Simulation summary

Compound; Space group; Case; Theory; Remark; Result; observed
ordered W0.5Mo0.5SSe; -; As replacing Se (next to 1 Mo and 2 W) in a sheet, substituted fraction x = 1/12; r²SCAN; doubtful; work function 6.0 eV; -
Sn5Ge3Si2; Cm; In substituting for Sn (next to 4 Sn), 1 in 15; SCAN; doubtful: it includes the strain energy of another functional's geometry; substitutional energy -0.1 eV; -
TaW2N3; P-6m2; (11-20) surface, 8.7 Å film; GGA-PBE; -; density of states within about 0.2 eV of the Fermi energy 0.516 states/eV per atom; -
ordered Cd0.2Hg0.2Zn0.6S; R3m; -; GGA-PBE; -; harmonic mean of the directional hole effective masses 0.456 m0; -
ZrSnS4; P2/m; 2D slab, 3 monolayers; r²SCAN+rVV10; -; CBM depth below vacuum 6.4 eV; -
B2 AuMg; -; neutral Mg on the Au site, 32 atoms/cell; GGA-PBEsol; -; "average outward displacement of the defect's nearest neighbors 0.107 Å; maximum host-atom displacement Δr_max 0.136 Å"; -
Al5P3As2; Imm2; (100) surface, 3.9 Å film; r²SCAN; -; E_vac − E_VBM 6.1 eV; -
WC-type niobium mononitride; P-6m2; -; GGA-PBE; -; "length of lattice vector a 2.961 Å; unit-cell parameter c 2.884 Å"; a = 2.95, c = 2.772 Å (WC type, N-deficient, NbN0.80-NbN0.90)